Simulation summary

Q: What does r2SCAN+rVV10 give for the reaction I(g) → I(surface) on bare Al(111) following iodine adsorption, 3.6 × 10¹⁴ cm⁻² I added (A = 0.83 nm² per surface cell) (remark: this method missed its lab check)?
A: The mean ΔE_rxn from zero up to this coverage is -2.52 eV.

Task: estimate the r2SCAN on r2SCAN+rVV10 geometries result for a C atom (bonded to 3 H and C; one of 3 alike) of intact adsorbed AlEt3 on hydroxylated α-Al2O3(0001), with 15.3 bridging OH per nm² (coverage 0.73 per nm²).
Answer: Bader charge on C in the ground state 0.02 e, Bader charge on C in the core-hole state, including the charge of the hole -1.09 e, gain in QTAIM electron population of the adsorbate due to the core hole (exaggerates the charge transfer) 0.07 and range of initial-state C 1s core-level shifts among like atoms (max − min) 0.10 eV